Relaxed structures from a DFT study of a neutral S atom on Si's site in H-covered Si(001)-2×1, strained by −3.0% in its plane

They can include metastable forms, forms that only their symmetry keeps from distorting, and reference structures, such as a clean host or a free molecule. Many lattices were held, and may come from another functional. Learned potentials proposed many of the starting structures, and made any amorphous part.

A slab (48 H, 1 S and 223 Si atoms), relaxed in r2SCAN+rVV10 with the first 64 atoms held:
272
Lattice="14.9135 0 0 0 14.9135 0 0 0 32.5" pbc="T T F"
H 1.111 1.864 6
H 2.618 1.864 6
H 4.839 1.864 6
H 6.346 1.864 6
H 8.568 1.864 6
H 10.074 1.864 6
H 12.296 1.864 6
H 13.803 1.864 6
H 1.111 5.593 6
H 2.618 5.593 6
H 4.839 5.593 6
H 6.346 5.593 6
H 8.568 5.593 6
H 10.074 5.593 6
H 12.296 5.593 6
H 13.803 5.593 6
H 1.111 9.321 6
H 2.618 9.321 6
H 4.839 9.321 6
H 6.346 9.321 6
H 8.568 9.321 6
H 10.074 9.321 6
H 12.296 9.321 6
H 13.803 9.321 6
H 1.111 13.049 6
H 2.618 13.049 6
H 4.839 13.049 6
H 6.346 13.049 6
H 8.568 13.049 6
H 10.074 13.049 6
H 12.296 13.049 6
H 13.803 13.049 6
Si 0 1.864 6.993
Si 3.728 1.864 6.993
Si 7.457 1.864 6.993
Si 11.185 1.864 6.993
Si 0 5.593 6.993
Si 3.728 5.593 6.993
Si 7.457 5.593 6.993
Si 11.185 5.593 6.993
Si 0 9.321 6.993
Si 3.728 9.321 6.993
Si 7.457 9.321 6.993
Si 11.185 9.321 6.993
Si 0 13.049 6.993
Si 3.728 13.049 6.993
Si 7.457 13.049 6.993
Si 11.185 13.049 6.993
Si 0 0 8.38
Si 3.728 0 8.38
Si 7.457 0 8.38
Si 11.185 0 8.38
Si 0 3.728 8.38
Si 3.728 3.728 8.38
Si 7.457 3.728 8.38
Si 11.185 3.728 8.38
Si 0 7.457 8.38
Si 3.728 7.457 8.38
Si 7.457 7.457 8.38
Si 11.185 7.457 8.38
Si 0 11.185 8.38
Si 3.728 11.185 8.38
Si 7.457 11.185 8.38
Si 11.185 11.185 8.38
Si 1.865 -0.001 9.76
Si 5.591 0.001 9.767
Si 9.321 0 9.761
Si 13.049 -0.001 9.767
Si 1.864 3.729 9.763
Si 5.592 3.73 9.769
Si 9.321 3.728 9.762
Si 13.049 3.728 9.769
Si 1.865 7.457 9.762
Si 5.592 7.457 9.768
Si 9.322 7.457 9.762
Si 13.049 7.457 9.768
Si 1.865 11.185 9.763
Si 5.592 11.186 9.769
Si 9.321 11.186 9.762
Si 13.049 11.184 9.769
Si 1.866 1.863 11.144
Si 9.321 1.863 11.146
Si 1.864 5.594 11.148
Si 9.321 5.592 11.146
Si 1.865 9.32 11.148
Si 9.32 9.322 11.146
Si 1.863 13.049 11.145
Si 9.32 13.05 11.146
Si 5.59 1.865 11.157
Si 13.051 1.862 11.157
Si 5.591 5.594 11.159
Si 13.048 5.594 11.159
Si 5.591 9.321 11.159
Si 13.048 9.32 11.159
Si 13.049 13.049 11.157
Si 5.588 13.052 11.157
Si 0.01 1.863 12.536
Si 3.72 1.866 12.541
Si 7.461 1.863 12.536
Si 11.18 1.862 12.537
Si 0.005 5.595 12.54
Si 3.721 5.595 12.543
Si 7.464 5.595 12.538
Si 11.177 5.593 12.54
Si 0.006 9.32 12.54
Si 3.722 9.32 12.543
Si 7.463 9.321 12.539
Si 11.176 9.32 12.54
Si 0.007 13.049 12.539
Si 3.718 13.049 12.54
Si 7.459 13.052 12.536
Si 11.178 13.05 12.538
Si 0.008 0 13.925
Si 3.712 0.001 13.925
Si 7.463 0.001 13.924
Si 11.171 -0.001 13.925
Si 0.014 3.727 13.921
Si 3.716 3.731 13.929
Si 7.465 3.727 13.92
Si 11.176 3.725 13.919
Si 0.008 7.457 13.931
Si 3.718 7.458 13.933
Si 7.469 7.457 13.927
Si 11.168 7.457 13.927
Si 0.008 11.185 13.926
Si 3.713 11.185 13.928
Si 7.461 11.188 13.92
Si 11.171 11.187 13.921
Si 1.86 0.001 15.335
Si 5.588 0.001 15.289
Si 9.317 0 15.33
Si 13.046 0 15.289
Si 1.862 3.731 15.337
Si 5.595 3.733 15.291
Si 9.321 3.723 15.322
Si 13.051 3.727 15.284
Si 1.862 7.459 15.342
Si 5.596 7.458 15.298
Si 9.318 7.457 15.343
Si 13.042 7.457 15.295
Si 1.86 11.186 15.337
Si 5.591 11.184 15.292
Si 9.315 11.191 15.325
Si 13.044 11.183 15.289
Si 1.861 1.866 16.732
Si 5.588 1.866 16.668
Si 9.318 1.866 16.726
Si 13.048 1.865 16.667
Si 1.864 5.594 16.738
Si 5.597 5.599 16.682
Si 9.321 5.58 16.725
Si 13.05 5.591 16.671
Si 1.859 9.324 16.738
Si 5.59 9.318 16.68
Si 9.315 9.334 16.727
Si 13.043 9.318 16.678
Si 9.316 13.049 16.728
Si 13.046 13.048 16.668
Si 1.86 13.05 16.732
Si 5.587 13.051 16.669
Si 3.756 1.868 18.088
Si 7.423 1.862 18.083
Si 11.213 1.861 18.081
Si 14.878 1.865 18.088
Si 3.763 5.597 18.096
Si 7.441 5.581 18.093
Si 11.208 5.573 18.08
Si 14.877 5.592 18.092
Si 3.757 9.327 18.095
Si 7.434 9.336 18.091
Si 11.199 9.335 18.087
Si 14.874 9.321 18.095
Si 14.877 13.049 18.088
Si 3.755 13.053 18.089
Si 7.421 13.053 18.084
Si 11.211 13.052 18.084
Si 7.328 7.459 19.425
Si 11.325 7.45 19.401
Si 3.77 0.003 19.476
Si 7.407 0.002 19.475
Si 11.23 0.001 19.473
Si 14.865 0.001 19.475
Si 3.768 3.73 19.479
Si 7.398 3.721 19.473
Si 11.236 3.723 19.47
Si 14.868 3.728 19.477
Si 3.781 7.464 19.479
Si 14.854 7.456 19.478
Si 3.766 11.191 19.481
Si 7.396 11.193 19.473
Si 11.233 11.192 19.474
Si 14.865 11.187 19.478
Si 9.318 3.756 20.748
Si 1.86 0.001 20.776
Si 9.319 0.006 20.769
Si 1.861 3.728 20.782
Si 1.86 7.457 20.786
S 9.314 7.467 20.806
Si 1.857 11.187 20.783
Si 9.313 11.168 20.753
Si 5.588 0.002 20.949
Si 13.048 0.002 20.949
Si 5.584 3.73 20.954
Si 13.05 3.729 20.951
Si 5.591 7.464 20.976
Si 13.044 7.458 20.971
Si 5.583 11.189 20.957
Si 13.047 11.188 20.953
Si 1.86 1.863 22.136
Si 9.319 1.891 22.128
Si 1.859 5.592 22.139
Si 1.854 9.323 22.14
Si 9.315 13.036 22.129
Si 1.856 13.053 22.137
Si 9.312 5.573 22.166
Si 9.301 9.363 22.184
Si 5.585 1.866 22.37
Si 13.05 1.866 22.369
Si 5.568 5.593 22.374
Si 13.06 5.591 22.375
Si 5.568 9.329 22.383
Si 13.057 9.326 22.376
Si 5.583 13.054 22.373
Si 13.047 13.053 22.37
Si 0.091 1.865 23.648
Si 3.63 1.863 23.648
Si 7.546 1.877 23.636
Si 11.09 1.874 23.637
Si 7.525 5.624 23.638
Si 11.102 5.62 23.636
Si 11.099 9.306 23.641
Si 11.087 13.049 23.638
Si 0.087 13.054 23.65
Si 3.626 13.052 23.649
Si 7.544 13.054 23.639
Si 0.095 5.592 23.658
Si 3.622 5.593 23.659
Si 0.091 9.324 23.66
Si 3.616 9.326 23.659
Si 7.519 9.316 23.659
Si 0.662 0.003 24.917
Si 3.055 0.002 24.914
Si 8.123 0.01 24.899
Si 10.513 0.006 24.899
Si 0.665 3.725 24.918
Si 3.057 3.723 24.918
Si 8.121 3.749 24.887
Si 10.508 3.746 24.885
Si 0.661 7.457 24.923
Si 3.053 7.459 24.922
Si 8.117 7.463 24.927
Si 10.51 7.461 24.922
Si 0.658 11.194 24.919
Si 3.05 11.193 24.921
Si 8.122 11.19 24.902
Si 10.51 11.18 24.894
H 0.082 0.006 26.291
H 3.637 0 26.288
H 7.542 0.011 26.273
H 11.095 0.006 26.273
H 0.081 3.724 26.291
H 3.642 3.72 26.291
H 7.536 3.775 26.261
H 11.094 3.775 26.258
H 0.079 7.455 26.297
H 3.636 7.459 26.295
H 7.54 7.452 26.303
H 11.095 7.453 26.294
H 0.073 11.196 26.292
H 3.635 11.193 26.293
H 7.54 11.186 26.278
H 11.101 11.155 26.266

A slab (48 H, 1 S and 223 Si atoms), relaxed in r2SCAN+rVV10 with the first 64 atoms held:
272
Lattice="14.9135 0 0 0 14.9135 0 0 0 32.5" pbc="T T F"
H 1.111 1.864 6
H 2.618 1.864 6
H 4.839 1.864 6
H 6.346 1.864 6
H 8.568 1.864 6
H 10.074 1.864 6
H 12.296 1.864 6
H 13.803 1.864 6
H 1.111 5.593 6
H 2.618 5.593 6
H 4.839 5.593 6
H 6.346 5.593 6
H 8.568 5.593 6
H 10.074 5.593 6
H 12.296 5.593 6
H 13.803 5.593 6
H 1.111 9.321 6
H 2.618 9.321 6
H 4.839 9.321 6
H 6.346 9.321 6
H 8.568 9.321 6
H 10.074 9.321 6
H 12.296 9.321 6
H 13.803 9.321 6
H 1.111 13.049 6
H 2.618 13.049 6
H 4.839 13.049 6
H 6.346 13.049 6
H 8.568 13.049 6
H 10.074 13.049 6
H 12.296 13.049 6
H 13.803 13.049 6
Si 0 1.864 6.993
Si 3.728 1.864 6.993
Si 7.457 1.864 6.993
Si 11.185 1.864 6.993
Si 0 5.593 6.993
Si 3.728 5.593 6.993
Si 7.457 5.593 6.993
Si 11.185 5.593 6.993
Si 0 9.321 6.993
Si 3.728 9.321 6.993
Si 7.457 9.321 6.993
Si 11.185 9.321 6.993
Si 0 13.049 6.993
Si 3.728 13.049 6.993
Si 7.457 13.049 6.993
Si 11.185 13.049 6.993
Si 0 0 8.38
Si 3.728 0 8.38
Si 7.457 0 8.38
Si 11.185 0 8.38
Si 0 3.728 8.38
Si 3.728 3.728 8.38
Si 7.457 3.728 8.38
Si 11.185 3.728 8.38
Si 0 7.457 8.38
Si 3.728 7.457 8.38
Si 7.457 7.457 8.38
Si 11.185 7.457 8.38
Si 0 11.185 8.38
Si 3.728 11.185 8.38
Si 7.457 11.185 8.38
Si 11.185 11.185 8.38
Si 1.865 0.003 9.766
Si 5.59 -0.001 9.768
Si 1.865 3.73 9.766
Si 5.592 3.729 9.769
Si 9.321 3.728 9.762
Si 13.049 3.729 9.77
Si 1.866 7.457 9.765
Si 5.592 7.459 9.768
Si 9.321 7.458 9.762
Si 13.049 7.457 9.769
Si 1.864 11.183 9.766
Si 5.591 11.188 9.768
Si 9.321 11.187 9.762
Si 13.051 11.188 9.767
Si 9.322 14.911 9.761
Si 13.051 14.91 9.766
Si 9.324 1.861 11.141
Si 9.321 5.593 11.144
Si 9.322 9.324 11.143
Si 1.86 13.05 11.147
Si 9.318 13.049 11.147
Si 1.868 1.868 11.153
Si 5.589 1.863 11.154
Si 13.058 1.859 11.15
Si 1.866 5.594 11.152
Si 5.592 5.594 11.157
Si 13.048 5.594 11.16
Si 1.867 9.318 11.154
Si 5.587 9.324 11.155
Si 13.053 9.325 11.153
Si 13.044 13.049 11.16
Si 5.587 13.051 11.159
Si 0.008 1.868 12.543
Si 3.727 1.872 12.547
Si 7.461 1.857 12.527
Si 11.188 1.853 12.523
Si 0.005 5.595 12.543
Si 3.726 5.595 12.546
Si 7.462 5.594 12.537
Si 11.175 5.593 12.541
Si 0.005 9.321 12.542
Si 7.459 9.329 12.529
Si 11.181 9.327 12.53
Si 11.173 13.048 12.542
Si 0.002 13.052 12.54
Si 3.715 13.051 12.541
Si 7.458 13.051 12.537
Si 3.725 9.317 12.551
Si 0.004 0.003 13.929
Si 3.707 0.003 13.928
Si 7.46 0.001 13.925
Si 11.166 0.001 13.926
Si 0.014 3.732 13.934
Si 3.728 3.741 13.945
Si 7.468 3.719 13.911
Si 11.188 3.715 13.908
Si 3.723 7.449 13.947
Si 0.009 7.458 13.934
Si 7.465 7.467 13.915
Si 11.178 7.464 13.92
Si 0.003 11.187 13.928
Si 3.707 11.187 13.931
Si 7.458 11.187 13.925
Si 11.164 11.183 13.929
Si 1.855 0.005 15.341
Si 5.583 0 15.292
Si 13.039 0.003 15.293
Si 1.87 3.736 15.346
Si 5.619 3.726 15.306
Si 9.328 3.694 15.296
Si 13.045 3.73 15.295
Si 1.864 7.462 15.346
Si 5.615 7.467 15.307
Si 9.318 7.482 15.311
Si 13.042 7.458 15.297
Si 1.853 11.188 15.34
Si 5.583 11.19 15.293
Si 9.307 11.183 15.338
Si 13.04 11.186 15.294
Si 9.311 14.912 15.335
Si 9.412 5.579 16.586
Si 1.852 1.871 16.738
Si 5.575 1.861 16.674
Si 9.309 1.865 16.727
Si 13.038 1.867 16.673
Si 1.878 5.6 16.743
Si 5.565 5.595 16.659
Si 13.028 5.594 16.674
Si 1.849 9.327 16.741
Si 5.574 9.33 16.676
Si 9.301 9.32 16.734
Si 13.036 9.323 16.675
Si 9.305 13.048 16.732
Si 1.851 13.053 16.736
Si 5.579 13.053 16.675
Si 13.036 13.052 16.671
Si 3.743 1.872 18.098
Si 7.41 1.903 18.08
Si 11.2 1.87 18.087
Si 14.868 1.871 18.096
Si 3.771 5.603 18.127
S 7.415 5.603 18.121
Si 11.183 5.594 18.086
Si 14.874 5.598 18.096
Si 3.742 9.327 18.101
Si 7.402 9.293 18.091
Si 11.198 9.322 18.089
Si 14.865 9.326 18.098
Si 3.745 13.055 18.094
Si 7.409 13.055 18.092
Si 11.201 13.053 18.086
Si 14.867 13.055 18.093
Si 3.755 0.007 19.483
Si 7.392 0.029 19.478
Si 11.212 0.005 19.474
Si 14.85 0.006 19.481
Si 3.743 3.732 19.494
Si 11.209 3.735 19.477
Si 14.846 3.736 19.484
Si 3.741 7.471 19.502
Si 11.205 7.457 19.476
Si 14.843 7.461 19.486
Si 3.752 11.192 19.486
Si 7.386 11.17 19.481
Si 11.209 11.188 19.475
Si 14.847 11.191 19.482
Si 7.366 3.705 19.551
Si 7.352 7.503 19.574
Si 1.844 0.009 20.783
Si 9.301 0.01 20.772
Si 1.834 3.738 20.793
Si 9.308 3.758 20.78
Si 9.304 7.443 20.784
Si 1.83 7.468 20.797
Si 1.841 11.191 20.784
Si 9.298 11.185 20.773
Si 13.028 0.006 20.949
Si 13.025 11.189 20.95
Si 5.573 0.016 20.954
Si 13.024 3.737 20.954
Si 5.545 3.753 20.978
Si 5.534 7.464 20.996
Si 13.019 7.458 20.954
Si 5.568 11.187 20.959
Si 1.838 1.87 22.146
Si 9.283 1.876 22.124
Si 9.287 9.322 22.129
Si 1.838 13.057 22.138
Si 9.292 13.055 22.127
Si 1.837 5.602 22.153
Si 9.303 5.599 22.159
Si 1.835 9.334 22.153
Si 5.562 1.874 22.381
Si 13.022 1.869 22.367
Si 5.55 5.603 22.41
Si 13.023 5.597 22.376
Si 5.554 9.338 22.397
Si 13.02 9.326 22.369
Si 5.565 13.059 22.371
Si 13.023 13.055 22.365
Si 7.522 1.877 23.648
Si 11.06 1.873 23.634
Si 11.063 9.325 23.641
Si 0.062 13.061 23.644
Si 7.524 13.057 23.641
Si 11.064 13.055 23.636
Si 0.061 1.871 23.651
Si 3.604 1.872 23.663
Si 0.061 5.602 23.66
Si 3.594 5.602 23.682
Si 7.524 5.601 23.663
Si 11.075 5.597 23.665
Si 0.057 9.334 23.655
Si 3.597 9.337 23.676
Si 7.524 9.325 23.65
Si 3.605 13.056 23.651
Si 0.634 0.007 24.914
Si 3.026 0.004 24.918
Si 8.099 0.008 24.904
Si 10.49 0.007 24.897
Si 0.629 3.733 24.92
Si 3.019 3.73 24.933
Si 8.103 3.733 24.92
Si 10.495 3.727 24.917
Si 0.626 7.47 24.922
Si 3.016 7.472 24.936
Si 8.104 7.467 24.922
Si 10.497 7.467 24.918
Si 0.625 11.202 24.919
Si 3.015 11.204 24.928
Si 8.102 11.194 24.905
Si 10.494 11.192 24.902
H 0.05 0.004 26.287
H 7.519 0.01 26.278
H 11.075 0.012 26.27
H 0.041 3.728 26.292
H 3.594 3.724 26.309
H 7.521 3.729 26.294
H 11.078 3.711 26.29
H 0.039 7.47 26.293
H 3.59 7.471 26.313
H 7.523 7.467 26.295
H 11.079 7.476 26.291
H 0.034 11.211 26.288
H 3.595 11.21 26.302
H 7.522 11.193 26.279
H 11.077 11.192 26.275
H 3.605 14.912 26.293

A slab (48 H, 1 S and 223 Si atoms), relaxed in r2SCAN+rVV10 with the first 64 atoms held:
272
Lattice="14.9135 0 0 0 14.9135 0 0 0 32.5" pbc="T T F"
H 1.111 1.864 6
H 2.618 1.864 6
H 4.839 1.864 6
H 6.346 1.864 6
H 8.568 1.864 6
H 10.074 1.864 6
H 12.296 1.864 6
H 13.803 1.864 6
H 1.111 5.593 6
H 2.618 5.593 6
H 4.839 5.593 6
H 6.346 5.593 6
H 8.568 5.593 6
H 10.074 5.593 6
H 12.296 5.593 6
H 13.803 5.593 6
H 1.111 9.321 6
H 2.618 9.321 6
H 4.839 9.321 6
H 6.346 9.321 6
H 8.568 9.321 6
H 10.074 9.321 6
H 12.296 9.321 6
H 13.803 9.321 6
H 1.111 13.049 6
H 2.618 13.049 6
H 4.839 13.049 6
H 6.346 13.049 6
H 8.568 13.049 6
H 10.074 13.049 6
H 12.296 13.049 6
H 13.803 13.049 6
Si 0 1.864 6.993
Si 3.728 1.864 6.993
Si 7.457 1.864 6.993
Si 11.185 1.864 6.993
Si 0 5.593 6.993
Si 3.728 5.593 6.993
Si 7.457 5.593 6.993
Si 11.185 5.593 6.993
Si 0 9.321 6.993
Si 3.728 9.321 6.993
Si 7.457 9.321 6.993
Si 11.185 9.321 6.993
Si 0 13.049 6.993
Si 3.728 13.049 6.993
Si 7.457 13.049 6.993
Si 11.185 13.049 6.993
Si 0 0 8.38
Si 3.728 0 8.38
Si 7.457 0 8.38
Si 11.185 0 8.38
Si 0 3.728 8.38
Si 3.728 3.728 8.38
Si 7.457 3.728 8.38
Si 11.185 3.728 8.38
Si 0 7.457 8.38
Si 3.728 7.457 8.38
Si 7.457 7.457 8.38
Si 11.185 7.457 8.38
Si 0 11.185 8.38
Si 3.728 11.185 8.38
Si 7.457 11.185 8.38
Si 11.185 11.185 8.38
Si 1.866 -0.001 9.762
Si 5.594 0.002 9.773
Si 13.049 -0.001 9.77
Si 1.866 3.726 9.762
Si 5.594 3.726 9.77
Si 9.319 3.728 9.769
Si 13.05 3.727 9.771
Si 1.865 7.457 9.763
Si 5.587 7.459 9.759
Si 9.325 7.455 9.757
Si 13.049 7.454 9.771
Si 1.865 11.188 9.761
Si 5.593 11.195 9.764
Si 9.318 11.181 9.771
Si 13.049 11.183 9.772
Si 9.322 14.912 9.766
Si 1.872 1.862 11.147
Si 1.86 5.591 11.144
Si 5.569 5.601 11.146
Si 9.338 5.605 11.148
Si 1.856 9.323 11.144
Si 5.561 9.321 11.137
Si 1.872 13.05 11.148
Si 5.603 1.868 11.166
Si 9.332 1.865 11.152
Si 13.056 1.862 11.161
Si 13.05 5.591 11.162
Si 9.332 9.304 11.151
Si 13.047 9.316 11.163
Si 5.6 13.049 11.165
Si 9.329 13.045 11.153
Si 13.056 13.048 11.161
Si 0.016 1.86 12.54
Si 3.73 1.861 12.542
Si 7.477 1.885 12.545
Si 11.189 1.861 12.546
Si 0.01 5.59 12.542
Si 3.714 5.585 12.538
Si 7.448 5.555 12.473
Si 11.184 5.591 12.549
Si 0.006 9.317 12.542
Si 3.712 9.328 12.534
Si 7.433 9.362 12.466
Si 0.015 13.048 12.54
Si 7.474 13.029 12.545
Si 11.187 13.046 12.546
Si 3.728 13.05 12.543
Si 11.181 9.315 12.551
Si 3.728 -0.001 13.934
Si 7.483 0 13.935
Si 0.024 3.724 13.927
Si 3.727 3.724 13.929
Si 11.186 3.724 13.936
Si 7.484 3.757 13.947
Si 0.03 7.452 13.928
Si 3.754 7.458 13.907
S 7.471 7.46 13.88
Si 11.165 7.451 13.939
Si 0.022 11.183 13.926
Si 3.726 11.186 13.929
Si 7.478 11.155 13.945
Si 11.184 11.182 13.935
Si 0.022 14.911 13.931
Si 11.185 14.911 13.935
Si 5.607 -0.001 15.298
Si 1.877 3.723 15.34
Si 5.603 3.719 15.296
Si 13.066 3.723 15.297
Si 1.902 7.453 15.338
Si 5.586 7.459 15.326
Si 13.053 7.453 15.299
Si 1.874 11.184 15.34
Si 5.601 11.191 15.298
Si 9.335 11.18 15.349
Si 13.064 11.183 15.297
Si 1.875 14.91 15.342
Si 9.335 14.907 15.347
Si 13.062 14.91 15.3
Si 9.339 3.721 15.353
Si 9.432 7.44 15.479
Si 1.88 1.86 16.74
Si 5.612 1.86 16.681
Si 9.339 1.856 16.746
Si 13.066 1.861 16.678
Si 1.892 5.589 16.732
Si 5.645 5.581 16.666
Si 13.069 5.588 16.675
Si 1.888 9.318 16.732
Si 5.638 9.332 16.672
Si 13.065 9.318 16.674
Si 1.879 13.047 16.738
Si 9.336 13.044 16.743
Si 13.064 13.045 16.678
Si 5.609 13.051 16.681
Si 9.351 5.555 16.777
Si 9.343 9.337 16.765
Si 3.777 1.863 18.095
Si 7.444 1.86 18.101
Si 11.237 1.861 18.1
Si 14.899 1.86 18.098
Si 3.795 5.598 18.078
Si 7.452 5.574 18.111
Si 11.254 5.577 18.111
Si 14.906 5.587 18.091
Si 3.787 9.312 18.082
Si 7.448 9.328 18.11
Si 11.244 9.326 18.103
Si 14.903 9.317 18.091
Si 3.775 13.047 18.095
Si 7.441 13.045 18.1
Si 11.234 13.043 18.099
Si 14.898 13.044 18.096
Si 3.805 3.731 19.476
Si 7.436 3.715 19.499
Si 11.267 3.716 19.5
Si 14.89 3.724 19.484
Si 3.804 7.453 19.476
Si 7.433 7.451 19.483
Si 11.253 7.453 19.481
Si 14.888 7.452 19.479
Si 3.799 11.178 19.477
Si 7.43 11.189 19.496
Si 11.257 11.186 19.497
Si 14.888 11.18 19.483
Si 3.795 14.911 19.484
Si 7.43 14.909 19.489
Si 11.254 14.909 19.485
Si 14.886 14.908 19.485
Si 1.892 3.726 20.775
Si 9.351 3.719 20.79
Si 1.89 7.452 20.772
Si 9.344 7.452 20.782
Si 1.887 11.179 20.777
Si 9.344 11.184 20.789
Si 1.885 14.908 20.781
Si 9.344 14.908 20.783
Si 5.614 3.721 20.962
Si 13.081 3.715 20.97
Si 5.617 7.452 20.958
Si 13.07 7.452 20.956
Si 5.61 11.183 20.961
Si 13.075 11.184 20.965
Si 5.612 14.91 20.961
Si 13.07 14.907 20.962
Si 1.889 1.861 22.135
Si 9.348 1.855 22.144
Si 1.889 5.589 22.132
Si 9.344 5.588 22.139
Si 1.889 9.314 22.132
Si 9.342 9.316 22.139
Si 1.887 13.044 22.137
Si 9.345 13.048 22.144
Si 5.615 1.859 22.379
Si 13.078 1.853 22.386
Si 5.617 5.587 22.376
Si 13.072 5.587 22.375
Si 5.616 9.317 22.374
Si 13.072 9.316 22.375
Si 5.614 13.045 22.378
Si 13.077 13.046 22.383
Si 0.119 5.589 23.645
Si 3.657 5.589 23.646
Si 7.574 5.588 23.65
Si 11.115 5.588 23.65
Si 0.119 9.315 23.645
Si 3.658 9.315 23.646
Si 11.113 9.315 23.649
Si 3.657 13.045 23.649
Si 0.123 1.856 23.654
Si 3.657 1.859 23.65
Si 7.575 1.858 23.652
Si 11.118 1.856 23.657
Si 7.572 9.317 23.65
Si 0.121 13.047 23.654
Si 7.572 13.047 23.652
Si 11.116 13.046 23.654
Si 0.691 3.726 24.912
Si 3.083 3.726 24.911
Si 8.149 3.724 24.914
Si 10.541 3.724 24.914
Si 0.692 7.452 24.911
Si 3.083 7.452 24.911
Si 8.146 7.452 24.914
Si 10.538 7.452 24.913
Si 0.694 11.178 24.911
Si 3.085 11.179 24.91
Si 8.147 11.181 24.914
Si 10.539 11.18 24.914
Si 0.698 14.908 24.921
Si 3.088 14.909 24.916
Si 8.146 14.909 24.92
Si 10.538 14.907 24.921
H 0.111 3.733 26.286
H 3.665 3.729 26.284
H 7.568 3.725 26.288
H 11.12 3.729 26.289
H 0.11 7.453 26.285
H 3.665 7.452 26.284
H 7.565 7.452 26.288
H 11.119 7.454 26.287
H 0.114 11.173 26.285
H 3.668 11.176 26.284
H 7.566 11.18 26.288
H 11.119 11.176 26.288
H 0.117 14.908 26.295
H 3.676 14.909 26.287
H 7.564 14.91 26.294
H 11.118 14.905 26.296
